As2S3O12 in P21/c was studied in r2SCAN+rVV10 shifted to the HSE06 gap, where its absorption threshold for vertical transitions at α = 1 μm⁻¹ equals 6.61 eV, its calculated E_onset − E_g equals 0.12 eV, its absorption threshold for vertical transitions at α = 10 μm⁻¹ equals 6.93 eV, its α at 589 nm (direct transitions only) equals 0.00 per μm and its theoretical maximum power conversion efficiency of a 0.5 μm thick solar cell from direct absorption equals 0.0 %.
Within r2SCAN+rVV10, Rb4PaU3S12 in Im-3m is found to have a V_zz at the Rb nucleus of 0.173 ×10²¹ V/m², an EFG asymmetry parameter η at the Rb site of 0.00, an unsigned quadrupole coupling constant (QCC) of Rb of 0.557 MHz, a position of the highest-frequency peak in the rubidium NQR spectrum of 0.279 MHz and a V_zz at the Pa nucleus of 0.00 ×10²¹ V/m².
Within DFT-r2SCAN, MnCu3Al4 in P4/mmm is found to have a K_0 of 130 GPa.
Ni4RhZn5 in P4/mmm was studied in DFT-r2SCAN, where its ρλ along the worst axis equals 20.3 ×10⁻¹⁶ Ω m².
Within DFT-HSE06, SrYAgSe2S in Cmcm is found to have a calculated band gap E_g of 2.31 eV.
LaZrGa3 in Cmcm was studied in DFT-r2SCAN, where its V_zz at the La nucleus equals 3.98 ×10²¹ V/m², its EFG asymmetry parameter η at the La site equals 0.96, its unsigned quadrupole coupling constant (QCC) of La equals 19.8 MHz, its position of the highest-frequency peak in the lanthanum NQR spectrum equals 3.83 MHz, its V_zz at the Zr nucleus equals -5.75 ×10²¹ V/m² and its EFG asymmetry parameter η at the Zr site equals 0.05.
MgPd6Al in P4/mmm was studied in DFT-r2SCAN, where its interband contribution to ε_2 at 3 eV equals 10 and its interband contribution to ε_2 at 5 eV equals 5.0.
Au6GaAl2 in C2/c was studied in DFT-r2SCAN, where its ΔE_f equals -0.23 eV/atom.
MgCd2Te3 in Cc was studied in r2SCAN+rVV10, where its B/G ratio equals 3.09, its longitudinal acoustic velocity equals 3.39 km/s, its shear sound velocity equals 1.61 km/s, its Debye-averaged speed of sound equals 1.82 km/s, its Debye characteristic temperature equals 167 K and its minimum lattice thermal conductivity equals 0.35 W/m·K.
Within r2SCAN+U+rVV10, MoO(PO4) in P4/n is found to have a magnetic moment at the Mo site of 0.43 μB.
CaY3Pt2 in Pmc21 was studied in DFT-r2SCAN, where its elastic modulus c11 equals 99.7 GPa, its elastic modulus c12 equals 56.6 GPa, its elastic modulus c13 equals 50.3 GPa, its elastic modulus c22 equals 103 GPa, its elastic modulus c23 equals 49.8 GPa and its elastic modulus c33 equals 89.0 GPa.
Within DFT-r2SCAN, La3WC3 in Cmcm is found to have an interband ε_2 averaged over 800–2500 nm of 12.